Computed values

When tetragonal MoWIr2Rh6Ni6 (space group I-42m) is calculated with r²SCAN, the net spin moment is 0.44 μB per atom.